Computed values

compound  symmetry  case  functional  remark  result  measured
YV₂O₆  C2/m  -  DFT (r2SCAN)  -  mass density 3.770 g/cm3; average nearest-neighbor distance 1.805 angstrom; lattice constant a 10.27 angstrom; b 3.663 angstrom; c 6.913 angstrom; lattice parameter β (conventional cell) 103.8 deg  -
La₃Cu₂Li₄  C2/m  -  DFT (r2SCAN)  -  mass density 4.234 g/cm3; average nearest-neighbor distance 2.815 angstrom; lattice constant a 14.39 angstrom; b 3.878 angstrom; c 9.907 angstrom; lattice parameter β (conventional cell) 125.8 deg  -
CrHfTaC₃  Imm2  -  DFT (r2SCAN)  -  mass density 11.19 g/cm3; average nearest-neighbor distance 2.201 angstrom; lattice constant a 3.169 angstrom; b 4.479 angstrom; c 9.352 angstrom; average distance from the Hf site to its 6 nearest neighbors 2.255 angstrom  -
zinc-blende IrN  -  -  DFT (r2SCAN)  -  mass density 13.84 g/cm3; average nearest-neighbor distance 2.003 angstrom; lattice constant a 4.626 angstrom; average distance from the Ir site to its 4 nearest neighbors 2.003 angstrom  -
HfTaF6  Fm-3m  -  DFT (r2SCAN)  doubtful: a missing or small moment may come from starting with too little spin, or none  mass density 5.618 g/cm3; lattice constant a 8.241 angstrom; average distance from the Ta site to its 6 nearest neighbors 2.090 angstrom  -
NpGa₆  P4/mmm  -  DFT (PBEsol)  -  mass density 5.447 g/cm3; average nearest-neighbor distance 2.562 angstrom; lattice constant a 5.846 angstrom; c 5.847 angstrom; average distance from the Ga site to its 5 nearest neighbors 2.475 angstrom  -
CO₂  P4₂/mnm  starting from the P41212 structure  HSE06+D3  -  mass density 1.607 g/cm3; average nearest-neighbor distance 1.162 angstrom; lattice constant a 4.345 angstrom; c 4.818 angstrom; d_min(C–any atom) 1.162 angstrom  CO2 (cubic, Pa-3): density 1.56 g/cm³ (194 K)
C₃H₇SbO₂  P-1  -  r²SCAN+D3(BJ)  -  mass density 2.165 g/cm3; average nearest-neighbor distance 1.268 angstrom; lattice constant a 5.544 angstrom; b 7.562 angstrom; c 7.654 angstrom; average distance from the Sb site to its 2 nearest neighbors 1.706 angstrom  -
W₂S₂TeSe  Imm2  -  DFT (r2SCAN)  -  mass density 8.327 g/cm3; average nearest-neighbor distance 2.487 angstrom; lattice constant a 6.919 angstrom; b 7.243 angstrom; c 10.16 angstrom; average distance from the W site to its first coordination shell 2.594 angstrom  -
AgMn₂GaSe₄  I-42m  -  DFT (r2SCAN)  not the ground state  mass density 4.970 g/cm3; average nearest-neighbor distance 2.481 angstrom; lattice constant a 5.970 angstrom; c 11.31 angstrom; average distance from the Mn site to its 4 nearest neighbors 2.547 angstrom  -
C₈H₆N₂O₂Te₄  P-1  -  r²SCAN+D3(BJ)  -  mass density 3.487 g/cm3; average nearest-neighbor distance 1.365 angstrom; lattice constant a 4.205 angstrom; b 6.848 angstrom; c 11.60 angstrom; average distance from the Te site to its first coordination shell 2.060 angstrom  -
TaRh₂  C2/m  -  DFT (r2SCAN)  -  mass density 14.22 g/cm3; average nearest-neighbor distance 2.679 angstrom; lattice constant a 8.646 angstrom; b 3.946 angstrom; c 5.470 angstrom; lattice parameter β (conventional cell) 104.5 deg  -
Pd₅Cu  P4/mmm  -  DFT (r2SCAN)  -  mass density 11.43 g/cm3; average nearest-neighbor distance 2.681 angstrom; lattice constant a 2.745 angstrom; c 11.49 angstrom; average distance from the Pd site to its 12 nearest neighbors 2.748 angstrom  -
Pt5Cu  P-62m  -  DFT (r2SCAN)  -  mass density 19.31 g/cm3; average nearest-neighbor distance 2.735 angstrom; lattice constant a 4.738 angstrom; c 4.594 angstrom; d_min(Pt–any atom) 2.734 angstrom  -
Sc4AsTeSe3  P-1  P-1 order with 44% unlike pairs  DFT (r2SCAN)  -  mass density 4.853 g/cm3; average nearest-neighbor distance 2.674 angstrom; lattice constant a 6.736 angstrom; b 6.788 angstrom; c 10.28 angstrom  -
K₅BiO₅  C2/m  -  DFT (r2SCAN)  -  mass density 3.879 g/cm3; average nearest-neighbor distance 2.365 angstrom; lattice constant a 12.20 angstrom; b 5.006 angstrom; c 7.234 angstrom; lattice parameter β (conventional cell) 110.2 deg  -
Ni₆ZnPb  P-6m2  -  DFT (r2SCAN)  -  mass density 10.54 g/cm3; average nearest-neighbor distance 2.503 angstrom; lattice constant a 5.231 angstrom; c 4.155 angstrom; average distance from the Pb site to its 12 nearest neighbors 2.627 angstrom  -
Au5Zn4Al  P4/mmm  -  DFT (r2SCAN)  -  mass density 13.48 g/cm3; average nearest-neighbor distance 2.719 angstrom; lattice constant a 3.122 angstrom; c 16.09 angstrom; average distance from the Au site to its 14 nearest neighbors 2.913 angstrom  -
CdSr₂MoO₅  Immm  -  DFT (r2SCAN)  -  mass density 5.338 g/cm3; average nearest-neighbor distance 2.191 angstrom; lattice constant a 3.997 angstrom; b 6.738 angstrom; c 10.71 angstrom; average distance from the Mo site to its 6 nearest neighbors 1.935 angstrom  -
Ca₃BiO₆  R-3  -  DFT (r2SCAN)  -  mass density 4.763 g/cm3; average nearest-neighbor distance 2.166 angstrom; lattice constant a 5.907 angstrom; c 14.72 angstrom; average distance from the Ca site to its 6 nearest neighbors 2.394 angstrom  -
ZrSe₂  P4/nmm  -  DFT (PBEsol)  -  mass density 6.582 g/cm3; average nearest-neighbor distance 2.720 angstrom; lattice constant a 4.216 angstrom; c 7.072 angstrom; average distance from the Zr site to its 9 nearest neighbors 2.897 angstrom  ZrSe2 (P-3m1): density 5.47 g/cm³
TiSnO₄  P2₁2₁2₁  -  DFT (PBEsol)  -  mass density 5.437 g/cm3; average nearest-neighbor distance 1.947 angstrom; lattice constant a 5.327 angstrom; b 5.584 angstrom; c 9.470 angstrom; average distance from the Sn site to its 6 nearest neighbors 2.056 angstrom  -
Ca₄Ir₂NiPtN₄  Fmmm  -  DFT (r2SCAN)  -  mass density 7.268 g/cm3; average nearest-neighbor distance 2.071 angstrom; lattice constant a 7.318 angstrom; b 7.444 angstrom; c 14.34 angstrom; average distance from the Ni site to its 2 nearest neighbors 1.737 angstrom  -
TcF₆  R-3  -  r²SCAN+D3(BJ)  -  mass density 3.738 g/cm3; average nearest-neighbor distance 1.825 angstrom; shortest Tc–neighbor distance in the first coordination shell 1.825 angstrom; longest Tc bond length in the first coordination shell 1.825 angstrom  TcF6 (Im-3m): density 3 g/cm³
MnWSe4  P2/c  -  DFT (PBEsol)  -  mass density 8.353 g/cm3; average nearest-neighbor distance 2.396 angstrom; lattice constant a 5.421 angstrom; b 6.919 angstrom; c 5.880 angstrom; lattice parameter β (conventional cell) 90.76 deg  -
Al₆MoO₁₂  R-3  -  hybrid DFT (HSE06)  -  mass density 4.383 g/cm3; average nearest-neighbor distance 1.856 angstrom; lattice constant a 8.574 angstrom; c 8.031 angstrom; average distance from the Al site to its 7 nearest neighbors 2.053 angstrom  -
BaCaV2O7  C2  -  hybrid DFT (HSE06)  -  mass density 3.615 g/cm3; average nearest-neighbor distance 1.827 angstrom; lattice constant a 7.653 angstrom; b 9.646 angstrom; c 4.953 angstrom; lattice parameter β (conventional cell) 100.5 deg  -
BaTi₂PbO₆  P4/mmm  -  DFT (r2SCAN)  -  mass density 7.122 g/cm3; average nearest-neighbor distance 2.141 angstrom; lattice constant a 3.971 angstrom; c 7.930 angstrom; average distance from the Pb site to its 12 nearest neighbors 2.793 angstrom  -
Ba₂Hf₁₃O₂₂  Cmce  -  DFT (r2SCAN)  -  mass density 10.07 g/cm3; average nearest-neighbor distance 2.141 angstrom; lattice constant a 12.39 angstrom; b 10.73 angstrom; c 14.61 angstrom; average distance from the Hf site to its 6 nearest neighbors 2.172 angstrom  -
Nd2InNO3  I4mm  -  DFT (PBEsol)  -  mass density 7.576 g/cm3; average nearest-neighbor distance 2.120 angstrom; lattice constant a 3.758 angstrom; c 14.44 angstrom; average distance from the In site to its 6 nearest neighbors 2.260 angstrom  -
Li₂AgTaSeS₃  P1  -  DFT (PBEsol)  -  mass density 3.894 g/cm3; average nearest-neighbor distance 2.325 angstrom; lattice constant a 7.665 angstrom; b 7.758 angstrom; c 7.785 angstrom  -
BeAg₂GeSe₄  Fmm2  -  DFT (r2SCAN)  -  mass density 5.523 g/cm3; average nearest-neighbor distance 2.382 angstrom  -